First-principles data

Crystal  Space group  Theory  Heat of formation [eV per atom]
Cs4P2S5  Cm  PBEsol  -0.91